Compound; Symmetry; Case; Theory; Result
Ge1 Pd2 Si1; Pmc21, #26; (010)-oriented surface, film 6.2 angstroms in thickness; GGA-PBE; work function 4.13 eV
C1 Ge2 Si1; P3m1, #156; Mg-on-Si substitution, sublattice concentration 1/9; GFN1-xTB (tight binding); density of states within about 0.4 eV of the Fermi level 0.172 states/eV per atom